DFT results

* SrZn11 (I41/amd), r2SCAN structure: PBEsol + Boltzmann transport with a constant mean free path (remark: the same calculation in r2SCAN missed its lab check; the mean Hall coefficient's sign depends on the scattering that is assumed) ordinary R_H (B ∥ a, B → 0, 295 K) 3.20 ×10⁻¹⁰ m³/C, normal Hall coefficient at 295 K in a weak magnetic field parallel to c (negative for n-type conduction) -1.10 ×10⁻¹⁰ m³/C, low-field ordinary Hall constant at 295 K, averaged over field directions (positive if hole-like) 1.77 ×10⁻¹⁰ m³/C
* YAl3N4 (Cm), Mg on Al's site, an ordered alloy, on the 2a site with 4 N neighbours at a mean 1.95 Å: DD-RSH-CAM minimum Mg–N interatomic distance in charge state +1 2.03 angstrom, Mg off-site displacement, q = +1 0.54 angstrom, minimum Mg–N interatomic distance in charge state -1 2.04 angstrom, Mg off-site displacement, q = -1 0.05 angstrom
* an interstitial O2 molecule in amorphous In-Zn oxide (In:Zn = 1:5), at a site beside a void where it rests at charge 0 as a triplet O2 molecule, with O bonded to no metal, and O bonded to Zn at 2.27 Å, Fermi level at the conduction band minimum, against O2 gas: r2SCAN (remark: a learned potential made the glass; not checked against measurements, and a related check on crystals missed; without dispersion; one site in one model) E_form, charge state 0 1.13 eV, E_form, charge state -1 0.54 eV, E_form, charge state -2 -0.11 eV
* the gas-phase dissociation SnH3(OiPr) → SnH2(OiPr) + H: PBE0-D3(BJ)//ωB97X-D3(BJ) (remark: not checked against measurements) ΔE_diss(0 K) 2.99 eV
* monoclinic HfO2 (P21/c), As on Hf's site, net spin 1 μB at charge -4 and 0 μB at charge -5: HSE06 + one-dimensional multiphonon theory (remark: it has rearranged away from the named sites; one charge is never the lowest (negative U); the repulsion is overstated; such values missed their lab check badly, and real capture can be far faster) direct multiphonon electron capture cross-section at 300 K, charge state -4 1.4e-22 cm², direct multiphonon electron capture cross-section at 150 K, charge state -4 1.2e-24 cm², direct multiphonon electron capture cross-section at 450 K, charge state -4 1.3e-21 cm², electron capture coefficient C_n at 300 K by direct multiphonon capture, initial charge state -4 1.3e-15 cm³/s, apparent activation energy for thermally activated electron capture, from σ_n(T) near 300 K, capture at charge -4 0.16 eV
* clean Si(001)-2×1, reaction SiH4(g) → SiH3* + H* (dissociative adsorption; SiH3 goes to the Ge atom and H to the Si atom) at the two atoms of one dimer (bare Si and bare Ge), 2.36 nm² cell: r2SCAN+rVV10 zero-point energy correction to the activation energy from the adsorbed state -0.02 eV, zero-point vibrational contribution to the energy of the activated complex, relative to the separated reactants 0.02 eV, zero-point energy correction to the adsorption energy before reaction 0.05 eV, zero-point vibrational contribution to the energy of reaction, with the separated reactants as the zero of energy and the product as the final state 0.06 eV
* the reaction CH3CHCH2* → CH3CHCH* + H* on Si-terminated CoSi2(111): rev-vdW-DF2 (remark: this method missed its lab check; the saddle has no imaginary mode on a rigid slab) E_a from the adsorbed reactant 0.68 eV, transition-state energy referenced to the vapour-phase reactant 0.03 eV
* amorphous TiO2 with 4.1 OH per nm², HfCl4 adsorbed on a full inhibitor layer of 3-hexyne (bound by hexyne + H* → C6H11*; 2.7 per nm²), less one molecule per cell,, 1.46 nm² cell: transition-state theory on optB88-vdW//r2SCAN+rVV10 (remark: not checked against measurements; one patch of a glass that a learned potential made; with estimated vibrations) activation energy for molecular desorption from the Arrhenius equation at 250 °C 2.17 eV, log10 of the molecular desorption rate constant in s⁻¹ at 150 °C -9.0, log10 of the molecular desorption rate constant in s⁻¹ at 250 °C -4.1, log10 of the molecular desorption rate constant in s⁻¹ at 350 °C -0.7
* HfB12 (Fm-3m): rev-vdW-DF2 atomic volume 7.7 Å3/atom
* Nb(110) with one Nb atom 4.6 Å below the surface replaced by Hf: rev-vdW-DF2 (remark: this method missed its lab check on pure metals) E_sub (Hf replacing Nb, solid Hf and Nb as references) 0.22 eV
* surface step IrCl(CO)3* + AlI3* → Ir(CO)3* + AlClI3* on the Al/Ir-terminated (110) face of IrAl: harmonic transition-state theory on rev-vdW-DF2 (remark: this method missed its lab check on barriers; the barrier may be far too high, as the path may not begin at the reactant's lowest pose; only an estimate, as no saddle converged) log10 of the forward rate constant in s⁻¹ at 200 °C, per site at unit coverages 5.6, log10 of the forward rate constant in s⁻¹ at 300 °C, per site at unit coverages 7.0, log10 of the forward rate constant in s⁻¹ at 400 °C, per site at unit coverages 7.9
* wurtzite GaN with Zn on 8.33% of the cation sites and Si on 8.33% of the cation sites, (0001) film at +2% biaxial strain, one quasi-random Ga40Zn4Si4N48 cell: r2SCAN (remark: not checked against measurements) longitudinal acoustic velocity along c (open circuit) 7.92 km s⁻¹